Simulation summary

crystal, space group, functional, remark, net magnetic moment μ [μB per atom]
VGaO3, "R3c, rhombohedral", r2SCAN+U, -, 0.40
Ag4BaO3, "Pbcm, orthorhombic", r2SCAN+rVV10, -, 0.00
Ti2Cu2BaKS6, "Amm2, orthorhombic", r2SCAN meta-GGA, the magnetic order is undecided, 0.08
Li5NbO4, P21/m, r2SCAN meta-GGA, -, 0.00
Lu4O5, "Cc, monoclinic", r2SCAN meta-GGA, -, 0.00
TiAlFeSrN2, "P2_1/m, monoclinic", DFT (PBEsol), the magnetic order is undecided, 0.00
Cu2FeSc3O7, R3m, HSE06 hybrid DFT, -, 0.00
YCa3Te4, "C2/m, monoclinic", r2SCAN meta-GGA, -, 0.00
Al2CuFe, "P4/mmm, tetragonal", r2SCAN meta-GGA, -, 0.00
ordered Cs0.8Rb0.2Au, "I4/m, tetragonal", r2SCAN meta-GGA, -, 0.00
Os2MnO6, "P-31m, trigonal", r2SCAN+U, the magnetic order is undecided, 0.11
La2NbAg, P4/nmm, r2SCAN meta-GGA, the magnetic order is undecided, 0.33
InGe5N7, "F-43m, cubic", r2SCAN meta-GGA, -, 0.00
Zn3PtPdIrCoCr, "P4mm, tetragonal", r2SCAN meta-GGA, -, 0.00
Ga4SrO7, "P6_3/m, hexagonal", r2SCANh, -, 0.00
Nb7O8, "Cmmm, orthorhombic", r2SCANh, -, 0.00